Within PET-MAD-S 1.6 (machine-learned potential), Sr$_3$Sc$_2$S$_6$ (space group I4/mmm, No. 139) is found to have a second-order elastic constant C$_{44}$ of 13.70 GPa and a maximum zone-centre vibrational frequency of the computational cell of 431.2 cm⁻¹.

Within MACE-MPA-0 (machine-learned potential), Ba$_2$TiMnO$_6$ (space group P4/mmm, No. 123) (remark: not the ground state) is found to have a second-order elastic constant C$_{44}$ of 111.5 GPa and a maximum zone-centre vibrational frequency of the computational cell of 571.9 cm⁻¹.